rutile stannic oxide, complex formed by aluminum replacing tin and antimony replacing tin, charge 0, atom: Sb with 6 O at 1.99 to 2.03 Å, part of the defect by HSE06 ΔSCF on r2SCAN geometries (remark: such values missed their lab check, which had only other elements) → Sb 3d XPS chemical shift vs. Sb on the Sn site (q = +1) -0.43 eV
germanium-I, complex formed by carbon on a lattice site and antimony on a lattice site, at the measured lattice, charge +1, atom: Sb with 1 C at 2.27 Å and 3 Ge at 2.67 Å, part of the defect by r2SCAN ΔSCF (remark: such values missed their lab check, which had only other elements; one k-point can split like atoms by about 0.3 eV) → Sb 3d XPS chemical shift vs. Sb on the Ge site (q = +1) 0.27 eV, initial-state component of the Sb 3d XPS chemical shift, referenced to antimony substituting for germanium in the +1 charge state 0.29 eV, core-hole screening contribution to the Sb 3d binding-energy shift with respect to substitutional Sb_Ge with charge +1 -0.02 eV
diamond cubic silicon, complex formed by antimony on a lattice site and the oxygen interstitial, charge +1, atom: Sb with 4 Si at 2.54 to 2.56 Å and 1 O at 3.26 Å, part of the defect by r2SCAN ΔSCF (remark: such values missed their lab check, which had only other elements; one k-point can split like atoms by about 0.3 eV) → Sb 3d XPS chemical shift vs. Sb on the Si site (q = +1) -0.11 eV, initial-state component of the Sb 3d XPS chemical shift, referenced to antimony substituting for silicon in the +1 charge state -0.11 eV, core-hole screening contribution to the Sb 3d binding-energy shift with respect to substitutional Sb_Si with charge +1 0.00 eV
Al2O3/Ga-terminated GaSb(001), Sb atom (bonded to 4 Ga at 2.63 to 2.67 Å; 8.1 Å into the GaSb from the interface) in a stack by HSE06 ΔSCF (remark: atoms' shifts narrowly missed their lab check; one small model of the interface) → Sb 3d core-level shift with respect to the mean binding energy in the GaSb interior 0.00 eV
beta-silicon nitride, antimony replacing nitrogen, charge -2, on the N site with 3 Si at 1.73 to 1.74 Å, atom: Sb with 5 Si at 2.37 to 2.99 Å and 4 N at 2.71 to 2.99 Å, part of the defect by HSE06 ΔSCF on r2SCAN geometries (remark: such values missed their lab check, which had only other elements) → Sb 3d XPS chemical shift vs. Sb on the Si site (q = +1) -5.85 eV
HfSiO4 (I41/amd), Sb on Hf's site, charge -1, atom: Sb with 8 O at 2.24 to 2.42 Å, part of the defect by HSE06 ΔSCF on r2SCAN geometries (remark: such values missed their lab check, which had only other elements) → Sb 3d XPS chemical shift vs. Sb on the Hf site (q = +1) -2.88 eV